At the r2SCAN+rVV10 level, the reaction O-H* + MoO2Cl2 → O-MoO2Cl* + HCl at a full inhibitor layer of HCOOH (bound by HCOOH + OH* → CHO2* + H2O; 4.1 per nm²), less one molecule per cell, on amorphous SiO₂ surface with an OH density of 4.1 nm⁻² (simulation cell cross-section 1.45 nm²) (remark: one patch of a glass that a learned potential made; the slab has a lower form) shows a Bader charge of the reacting O atom at the transition state of -1.45 e, a Bader charge of the reacting H atom at the transition state of 0.50 e, a Bader charge of the reacting Mo atom at the transition state of 2.60 e and a Bader charge of the reacting Cl atom at the transition state of -0.52 e.
At the r2SCAN+rVV10 level, the reaction C6H5FN* + H* → FC6H4NH2 at a full inhibitor layer of FC6H4NH2 (bound by FC6H4NH2 + OH* → C6H5NF* + H2O; 3.6 per nm²) on amorphous Al₂O₃ surface with an OH density of 7.2 nm⁻² (simulation cell cross-section 1.11 nm²) (remark: one patch of a glass that a learned potential made; the slab has a lower form) shows a Bader charge of the reacting O atom at the transition state of -1.58 e, a Bader charge of the reacting Al atom at the transition state of 2.58 e, a Bader charge of the reacting H atom at the transition state of 0.57 e and a Bader charge of the reacting N atom at the transition state of -1.36 e.